{"formula": "orthorhombic indium monoselenide", "sg": "Pmmn", "xc": "r2SCAN+rVV10", "reflectivity at 450 nm [%]": 38, "reflectivity at 550 nm [%]": 37, "reflectivity at 633 nm [%]": 34, "reflectivity at 650 nm [%]": 33}
{"formula": "YPdAs", "sg": "P63/mmc", "xc": "r2SCAN", "reflectivity at 450 nm [%]": 41, "reflectivity at 550 nm [%]": 48, "reflectivity at 633 nm [%]": 51, "reflectivity at 650 nm [%]": 51}
{"formula": "orthorhombic SnSc4SbO", "sg": "Cmcm", "xc": "r2SCAN", "reflectivity at 450 nm [%]": 37, "reflectivity at 550 nm [%]": 42, "reflectivity at 633 nm [%]": 38, "reflectivity at 650 nm [%]": 38}
{"formula": "trigonal Ce2N2H", "sg": "P-3m1", "xc": "r2SCAN", "reflectivity at 450 nm [%]": 35, "reflectivity at 550 nm [%]": 33, "reflectivity at 633 nm [%]": 32, "reflectivity at 650 nm [%]": 31}
{"formula": "tetragonal In5YLa4", "sg": "P4/mmm", "xc": "r2SCAN", "reflectivity at 450 nm [%]": 59, "reflectivity at 550 nm [%]": 61, "reflectivity at 633 nm [%]": 59, "reflectivity at 650 nm [%]": 60}
{"formula": "tetragonal SnSrP", "sg": "P4/nmm", "xc": "r2SCAN+rVV10", "reflectivity at 450 nm [%]": 32, "reflectivity at 550 nm [%]": 41, "reflectivity at 633 nm [%]": 40, "reflectivity at 650 nm [%]": 38}
{"formula": "trigonal Ag2PdMg6", "sg": "P-3m1", "xc": "r2SCAN", "reflectivity at 450 nm [%]": 77, "reflectivity at 550 nm [%]": 81, "reflectivity at 633 nm [%]": 77, "reflectivity at 650 nm [%]": 75}
{"formula": "monoclinic Sc6C2PS3", "sg": "C2/m", "xc": "r2SCAN", "reflectivity at 450 nm [%]": 36, "reflectivity at 550 nm [%]": 38, "reflectivity at 633 nm [%]": 37, "reflectivity at 650 nm [%]": 36}